{"formula": "O-deficient site (V_O) with 2 H added, close to the a-HfO2/a-SiO2 interface", "case": "at a depth of 1.2 Å in amorphous HfO2 from interface 1", "xc": "TASK", "remark": "one site in one model; a metastable level in HSE06; a nearby site is lower; a lower state of another sort isn't counted; the same calculation in HSE06 missed its lab check", "thermodynamic transition level ε(+2/+1) relative to the valence band maximum of amorphous HfO2 [eV]": 3.81, "thermodynamic transition level ε(+1/0) relative to the valence band maximum of amorphous HfO2 [eV]": 1.80}